DFT results

Crystal, Case, Theory, Remark, Lattice constant a [Å], Lattice constant c [Å]
wurtzite GaN with In on 16.7% of the cation sites, "(0001) film at 0% biaxial strain, one quasi-random Ga40In8N48 cell", r²SCAN, not checked against measurements, 3.244, 5.272